DFT results

r2SCAN gives the (101) surface plane of Fe₂B (iron hemiboride) [I4/mcm] (4.8 Å thick) (remark: doubtful: it includes the strain energy of another functional's geometry) a surface energy γ of 2.62 J m-2.